Ge, S_Ge-In_Ge pair, approximately trigonal (C_3v) centre, charge q = 0, spin state S = 1/2, lattice constants from experiment by DD-PBE0 on HSE06 geometries (remark: the cell is far too small for this state; sensitive to the k-mesh) → net spin on all the Ge atoms 0.94 electrons, net spin on all the In atoms 0.01 electrons, net spin on all the S atoms 0.05 electrons
β-Ga2O3 (#12), Ca_Ga-Be_Ga pair, charge -1, spin 1/2, on the Ga site with 4 O at a mean 1.84 Å and the Ga site with 6 O at a mean 2.00 Å, about C1 symmetry, nucleus: O with 1 Be at 1.63 Å and 2 Ga at 1.84 to 1.93 Å, 2.41 Å from the atom with the most spin by DD-PBE0 on HSE06 geometries → isotropic ¹⁷O hyperfine coupling a -19.9 MHz, axial ¹⁷O hyperfine coupling b (A∥ = a + 2b) -17.1 MHz, quadrupole coupling eQVzz/h of ¹⁷O 4.82 MHz, net spin on the atom (in its Voronoi cell) 0.097 electrons
amorphous In-Ga oxide (In:Ga = 1:1), Ga atom (with a share of the trapped electrons; neighbours O at 1.86, 1.89 and 1.95 Å; nearest metal In at 2.95 Å; 1.62 Å from the defect) at an O vacancy (charge 0; the missing O was bonded to 2 In and 1 Ga; nearest metals Ga at 1.6 Å, In at 2.0 Å, In at 2.3 Å, In at 3.6 Å and In at 3.7 Å) by r²SCAN (remark: not checked against measurements; a learned potential made the glass; with the core hole its sign may differ) → initial-state Ga 1s binding-energy shift (relative to its element's mean in the defect-free film) 0.25 eV, initial-state Ga 1s binding-energy shift (relative to the same atom without the defect) 0.33 eV
reaction Sb(NCO)3(g) + e⁻ → Sb(NCO)2(g) + NCO⁻(g) by r2SCAN-D4//ωB97X-D3(BJ) (remark: not checked against measurements) → thermochemical threshold energy at 0 K -0.07 eV
solution-phase reaction HF + ZrF3(NH2) → NH3 + ZrF4 (solvent: water), purely implicit solvation in pure water, undissociated molecules at 1 M by PBE0-D3(BJ)/SMD//B3LYP-D4 (remark: checked against only a few measurements; the continuum hydrates HF too weakly) → Gibbs energy of reaction at 25 °C -110.2 kJ/mol
(100) HfF4 with one additional HfF4 unit, reaction Hf* + 4 F* + 2 Si(CH3)3(OCH3)(g) → HfF2(OCH3)2(g) + 2 SiF(CH3)3(g) at the added Hf atom (originally bonded to 6 F), 1.52 nm² surface cell by ωB97M-V//r2SCAN+rVV10 (remark: r2SCAN+rVV10 missed its lab check on which materials etch) → overall reaction energy per atom removed 1.88 eV
amorphous In-Ga oxide (In:Ga = 1:2), O atom (bonded to 1 In and 2 Ga; 3.29 Å from the defect) at an O vacancy (charge +2; the missing O was bonded to 3 Ga; nearest metals Ga at 2.1 Å, Ga at 2.4 Å, Ga at 2.5 Å, In at 3.2 Å and Ga at 3.3 Å) by LAK on r2SCAN geometries (remark: such values missed their lab check; a learned potential made the glass) → quadrupole coupling C_Q of ¹⁷O 4.94 MHz
gas-phase dissociation NbCl5(NCMe)⁺ → NbCl4(NCMe) + Cl⁺, NCMe: acetonitrile by ωB97M-V//ωB97X-D3(BJ) (remark: not checked against measurements) → dissociation energy at 0 K 6.34 eV
cubic Y2O3, point defect Fe_Y, 0 charge state, spin-5/2, at the Y site with 6 O neighbors at an average distance of 2.28 Å, near-S6 symmetry by r2SCAN on HSE06 geometries → net spin on all the Fe atoms 4.21 electrons, net spin on all the O atoms 0.75 electrons, net spin on all the Y atoms 0.04 electrons
unpassivated Co(0001) surface, reaction WF4* → WF3* + F* (further dissociation; following WF6 → WF5* + F* and then WF5* → WF4* + F*; the grafted W is bonded to five Co of the surface), 0.84 nm² surface cell by rev-vdW-DF2//r2SCAN+rVV10 (remark: not checked against measurements) → reaction energy 1.04 eV, reaction energy (to the product, at the best site found) 0.86 eV
an O vacancy with added N near the interface of SiO2 on Si(001) (model 3), 5.6 Å into the amorphous SiO2 from interface 1 by HSE06 (remark: one site in one model; this method missed its lab check) → isotropic N-14 hyperfine coupling of the atom with the most spin (charge state 0) 27.4 MHz
diamond(100)-(2×1) surface with H on both atoms of every dimer, one each, following adsorption of 2.0 HF per nm², removal of one surface atom as CF2(g), 1.01 nm² surface cell by HSE06//r2SCAN+rVV10 (remark: not checked against measurements; a rebuilt layer, which a real surface needn't reach; an upper bound) → removal energy (at the easiest site found, with any ligands taken from the surface) 5.82 eV
oxygen vacancy close to the interface between amorphous Al2O3 and (-201) β-Ga2O3, 1.0 Å into the a-Al2O3 from interface 2 by TASK (remark: one site in one model; a lower structure may be missing; the same calculation in HSE06 missed its lab check) → transition level above valence band of β-Ga2O3 (+2/0) 3.98 eV
Si(100)-(2×1):F with F–Si–Si–F dimers, N atom (in C2H6N; bonded to 2 C, and to Si of the surface) of reacted Ti(NMe2)4 (split into C6H18FN3Ti (with F from the slab, with no bond to the surface) and C2H6N (on Si)), surface coverage 0.85 nm⁻² by r2SCAN on r2SCAN+rVV10 geometries (remark: other products may be lower) → Bader charge of N (ground state) -1.56 e, Bader charge of N (with the core hole, counting its charge) -1.35 e, adsorbate's gain of Bader electrons with the core hole (which overstates the charge transfer) 0.24
oxygen-assisted abstraction Ir(CH2CHCH2)3* + O* → Ir(CH2CHCH2)2(CH2CCH2)* + OH* on Ir(211) precovered with 7.7 O per nm², surface cell area 1.82 nm² by r2SCAN+rVV10//rev-vdW-DF2 (remark: the same calculation in rev-vdW-DF2 missed its lab check on clean surfaces' barriers; the surface itself rearranges; the layer rearranges into a higher form than its reference, and a lower one may exist; it binds differently on the clean surface; the clean surface's cell may differ in width) → energy of the transition state less that on the clean surface, both relative to the gas 2.59 eV
planar-constrained hexagonal h-GaN with 16.7% of the cations replaced by Be and 16.7% by Si, zero stress, one Ga32Be8Si8N48 special quasirandom structure (SQS) by r2SCAN+rVV10 (remark: not checked against measurements) → energy relative to the wurtzite phase 489.0 meV per formula unit
hydroxylated monoclinic HfO2(-111) with terminal and bridging OH densities of 2.3 and 2.3 nm⁻² respectively, band of the symmetric Hf-O stretch of OH bonded to two Hf (mixed with the bend of OH bonded to two Hf; Hf-O stretch of OH bonded to two Hf; 2 modes per cell) at the reacting site after the step O-H* + HfCl4 → O-HfCl3* + HCl, cell area 1.3 nm² by rev-vdW-DF2 (remark: such values missed their lab check in r2SCAN+rVV10; the product may have lower forms; less sure, as it couples to atoms that were held) → harmonic wavenumber (intensity-weighted mean) 479 cm-1
HfSiO4 (#141), point defect Fe_Hf, charge 0, spin 3, about C1 symmetry, nucleus: O with 1 Si at 1.64 Å, 1 Fe at 2.11 Å and 1 Hf at 2.24 Å, 2.11 Å from the atom with the most spin by HSE06 (remark: the ground state is unsure) → principal ¹⁷O hyperfine value (smallest in size) -9.32 MHz, principal ¹⁷O hyperfine value (middle in size) -10.7 MHz, principal ¹⁷O hyperfine value (largest in size) -14.1 MHz, core-polarization part of the isotropic ¹⁷O hyperfine coupling 1.87 MHz
gas-phase protolysis Cu(dmap)2 + HCOOH → Cu(HCOO)(dmap) + Hdmap, Hdmap: 1-dimethylamino-2-propanol, dmap: 1-dimethylamino-2-propoxide by ωB97X-D3(BJ) → reaction entropy at 298 K and 1 bar 42.0 J/(mol K), zero-point contribution to the reaction enthalpy -0.8 kJ/mol
Cl-for-O substitution in amorphous In-Ga oxide with 3 In to every 1 Ga, n-type limit (E_F at the CBM), references ½Cl2 and ½O2 by r²SCAN (remark: a learned potential made the glass; not checked against measurements; some sites trap no further electrons) → standard deviation over sites of the formation energy (charge +1) 0.29 eV
SiH3 adsorbed on Si-terminated HfSi(210) (axes b < c < a) by r2SCAN+rVV10//rev-vdW-DF2 (remark: the same calculation in rev-vdW-DF2 missed its lab check) → formation energy (against SiH4(g) and H2(g)) -1.09 eV
zinc-blende Si0.5Ge0.5, O_i-Sb_Si pair, an ordered alloy, charge -1, atom: O with 2 Si at 1.75 to 1.76 Å, part of the defect by r2SCAN ΔSCF (remark: such values missed their lab check; one k-point can split like atoms by about 0.3 eV) → core-level O 1s binding-energy shift (relative to interstitial O at charge 0) -1.00 eV, initial-state part of the O 1s shift (relative to interstitial O at charge 0) -0.63 eV, final-state (screening) part of the O 1s shift (relative to interstitial O at charge 0) -0.37 eV
GaAs, Si_As-Ga_As pair, charge +1, spin 1, about Cs symmetry, nucleus: As with 4 Ga at 2.43 to 2.47 Å, 4.03 Å from the atom with the most spin, mean of 2 alike by HSE06 (remark: the ground state is unsure) → quadrupole coupling eQVzz/h of ⁷⁵As 20.7 MHz, field-gradient asymmetry η 0.59, net spin on the atom (in its Voronoi cell) 0.052 electrons, net s spin on the atom (in its PAW sphere) 0.002 electrons, net p spin on the atom (in its PAW sphere) 0.028 electrons, net d spin on the atom (in its PAW sphere) 0.001 electrons
α-cristobalite SiO2(101) surface with 4.9 single silanol groups per nm², band of the Si-O stretch of OH bonded to Si (mixed with the bend of OH bonded to Si; motion of the slab's own bonds; the lower in wavenumber of 2 such; one mode per cell) at the reacting site before the step Zr-O-H* + HfCl4 → Zr-O-HfCl3* + HCl (earlier: ZrCl4 binds at O-H and loses Cl as HCl, then H2O replaces the grafted group's Cl with OH, releasing HCl (three times)), cell area 1.6 nm² by PBEsol (remark: not checked against measurements; rough, from few k-points) → infrared intensity (per cell, summed over both in-plane directions) 210 km/mol